crystal; theory; remark; result
the gas-phase dissociative electron attachment e⁻ + MoH(CO) → MoH⁻ + CO; PBE0-D3(BJ)//ωB97X-D3(BJ); "not checked against measurements; a ground state's spin is unsure"; E_th (thermochemical, 0 K) 0.63 eV
the gas-phase reaction WF6(SMe2) → WF6 + Me2S; r2SCAN-D4//PBE0-D3(BJ); this method missed its lab check; BDE at 298 K 22.2 kJ mol⁻¹